Task: estimate the r2SCAN+rVV10 result for ordered Y$_{2}$Sn$_{0.5}$Ge$_{0.5}$Te (I-4m2, #119).
Answer: distance between the nearest yttrium and germanium atoms 2.89 Å, distance between the nearest yttrium and tin atoms 3.01 Å and distance between the nearest yttrium and tellurium atoms 3.05 Å

Task: estimate the DFT (r2SCAN) result for NbRhPd$_{2}$ (P4/mmm, #123).
Answer: L* (CIELAB colour) 84, CIELAB a* 1, CIELAB b* (+ yellow, − blue) -1 and chroma in the CIE L*a*b* colour space 1

Task: estimate the DFT (r2SCAN) result for Ga₂LaYZn₂ (P3m1).
Answer: unscreened plasma energy of the conduction electrons 2.16 eV, minimum Drude plasma frequency over polarization directions 1.12 eV, ħω of the lowest plasmon 13.12 eV, localised surface plasmon Q factor (−ε$_{1}$/ε$_{2}$) for 633 nm light 0.21, total solar absorptance of an opaque surface 44 % and VLT (10 nm film) 27 %

Q: What does DFT (r2SCAN) give for Mg3Ag2In3 (R32)?
A: The V$_{zz}$ at the In nucleus is -13.1 ×10²¹ V/m², the EFG asymmetry parameter η at the In site is 0.05, the abs(C$_{Q}$) for In is 245 MHz and the highest-frequency In NQR line is 40.8 MHz.

Q: What does DFT (r2SCAN) give for Ac$_{2}$PH$_{2}$Br (P-3m1, #164)?
A: The average Bader volume of Ac is 24.8 Å^3, the average Bader volume of P is 31.4 Å^3, the average Bader volume of H is 10.2 Å^3 and the average Bader volume of Br is 34.0 Å^3.

Task: estimate the DFT (r2SCAN) result for CrMn$_{6}$GaN$_{2}$ (P4/mmm, #123).
Answer: magnetic moment per atom 1.02 μ_B/atom

Task: estimate the r2SCAN+U result for Li2Tl2NiF6 (R-3m).
Answer: absolute value of the spin moment μ$_{S}$ at the Ni site (SOC included) 1.76 μ_B

Q: What does DFT (r2SCAN) give for ordered CoGa$_{0.75}$Al$_{0.25}$ (P4/mmm, #123)?
A: The distance between the nearest cobalt and gallium atoms is 2.46 Å and the distance between the nearest cobalt and aluminum atoms is 2.47 Å.

Q: What does DFT (r2SCAN) give for FeCoP$_{2}$ (Pmn2$_{1}$, #31)?
A: The modulus of rigidity (G) is 145 GPa, the E-modulus is 356 GPa, the Poisson ratio (ν) is 0.23, the mass density is 6.58 g/cm^3, the bulk modulus B is 216 GPa and the elastic anisotropy index Aᵁ is 0.08.

Task: estimate the DFT (r2SCAN) result for Y$_{3}$Rh$_{4}$Zn (P4/mmm, #123).
Answer: ρλ along the worst axis 17.1 ×10⁻¹⁶ Ω m²

Q: What does r2SCAN+rVV10 give for In2SiS3 (P-1)?
A: The stiffness matrix element C$_{24}$ is -4.8 GPa, the stiffness matrix element C$_{25}$ is 1.6 GPa, the stiffness matrix element C$_{26}$ is -4.4 GPa, the stiffness matrix element C$_{34}$ is 2.1 GPa, the stiffness matrix element C$_{35}$ is 0.8 GPa and the stiffness matrix element C$_{36}$ is 3.2 GPa.

Q: What does r2SCAN+rVV10 give for K4Y3UTe8 (R-3m)?
A: The formation energy from the elements is -1.56 eV per atom.